Calculated properties

According to r²SCAN, Sc4GeC2As (space group P-6m2) has an unscreened Drude plasma energy of 4.99 eV, a lowest bare plasma energy over all polarisations of 0.25 eV, a lowest plasmon frequency of 17.45 eV, an onset of interband transitions of 0.35 eV, a fraction of incident sunlight absorbed by an opaque specimen of 46 % and a luminous transmittance of a 10 nm thick film of 30 %.